amorphous InGaZnO4, O atom (of a hydroxyl; neighbours Ga at 1.96 Å (which has 5 O), Zn at 2.12 Å (4 O), In at 2.40 Å (5 O); H at 0.996 Å; 1.0 Å from the defect) at interstitial H (charge +1; as a hydroxyl; nearest metals Ga at 2.5 Å, Zn at 2.6 Å, Zn at 2.7 Å, In at 2.7 Å and Zn at 3.1 Å), broadening of 1 eV, energy axis shifted so the ZnO peak matches experiment; LAK with a full core hole on r²SCAN geometries (remark: not checked against measurements; a learned potential made the glass); peak absorption cross section at the oxygen K edge (1st peak out of 3) 1.12 Mb; absolute height of the 2nd of 3 peaks in the oxygen K-edge absorption spectrum 1.15 Mb; peak absorption cross section σ_peak at the oxygen K edge (3rd peak out of 3) 0.43 Mb
a-In-Zn-O (cation ratio In:Zn = 1:3), O atom (neighbours Zn at 1.91 Å (which has 4 O), Zn at 1.93 Å (4 O), Zn at 2.00 Å (4 O), In at 2.11 Å (6 O)), melt-quench model no. 3, without defects, 1 eV smearing, energy calibration from the experimental ZnO peak position; r²SCAN with half a core hole (remark: not checked against measurements; a learned potential made the glass); peak absorption cross section at the oxygen K edge (1st peak out of 2) 0.73 Mb; absolute height of the 2nd of 2 peaks in the oxygen K-edge absorption spectrum 1.41 Mb